Calculated properties

compound  case  functional  remark  result
Al(iPr-amd)Cl2 adsorbed on Al/Ni-terminated NiAl(110)  iPr-amd: N,N'-diisopropylacetamidinate  rev-vdW-DF2  -  length of the longest C-N bond within the adsorbed species 1.49 Å; length of the longest Al-Cl bond within the adsorbed species 2.26 Å
Mo((CH3)3CN)(N(CH3)2)2 adsorbed on Mo(110) precovered with 9.1 O per nm²  1.75 nm² cell  rev-vdW-DF2  -  length of the longest C-N bond within the adsorbed species 1.51 Å
CH3NCHC(CH2)O adsorbed on Ni-terminated δ-Ni2Si(100) (axes b < a < c)  -  rev-vdW-DF2  -  length of the longest C-N bond within the adsorbed species 1.48 Å
Al(N(CH3)2)2Cp adsorbed on Al/Co-terminated CoAl(110)  -  rev-vdW-DF2  the program warned about an electronic state  length of the longest C-N bond within the adsorbed species 1.48 Å; maximum C-C bond length within the adsorbate 1.53 Å; d(Al–C) in the adsorbate 2.14 Å